Computed values

* langasite-type Ba3Fe3Si2TaO14: r²SCAN+rVV10 (remark: not the ground state) largest spin moment on one atom 3.871 μB
* Sr2Sn3O8 (C2/m): MACE-MPA-0 (machine-learned potential) bulk modulus 100 GPa
* Ti2ZrMoSe8 (C2/m), sheet, 2 layers: r²SCAN+rVV10 density of states within about 0.2 eV of the Fermi level 0.272 states/eV per atom, spin polarisation near the Fermi level 72.32 %, largest spin moment on one atom 1.597 μB
* BaAuSn (P-6m2), (11-20) surface, 7.3 Å film: PBEsol surface energy 0.8 J/m²
* (11-20) Be2Zn3Se5 surface (R3m), 7.7 Å film: PBEsol ionization potential 5.8 eV
* CsLiTeBr2Cl4 (C2): BLYP+D3(BJ) (remark: doubtful) hole mass (harmonic mean over directions) 5.672 m_e
* ordered Hg0.75Zn0.25S (P-43m), neutral Zn_i, 32-atom cell, from the pure elements: PET-MAD-S 1.6 (machine-learned potential) formation energy 0.7 eV
* (001) CaPdIn2 surface (Cmcm), 3.9 Å film: MACE-MPA-0 (machine-learned potential) surface energy 0.9 J/m²